Simulation summary

- cubic In₂O₃, W_In–V_In center, charge +1, spin 1/2, on the In site with 6 O at a mean 2.18 Å and the In site with 6 O at a mean 2.19 Å, about C1 symmetry, nucleus: In with 6 O at 2.07 to 2.30 Å, 2.3 Å from the atom with the most spin: hybrid DFT (HSE06) (remark: this charge is never the stable one) indium-115 quadrupole coupling constant eQV_zz/h 106 MHz, quadrupole asymmetry parameter 0.53, Voronoi atomic spin population ρ -0.006 electrons, s-orbital spin population in the atom's PAW sphere -0.006 electrons, l = 1 component of the spin population in the atom's PAW sphere -0.005 electrons, d-projected spin magnetization within the atom's PAW sphere 0.002 electrons